formula  case  method  remark  average high-frequency dielectric constant ε∞
polar orthorhombic (Pca21) ZrO2 with La on 3.12% of the cation sites, Sc on 3.12% of the cation sites and compensating vacancies on 1.56% of the O sites  stress-free, one quasi-random Zr30LaScO63 cell  r²SCAN+rVV10  not checked against measurements  5.02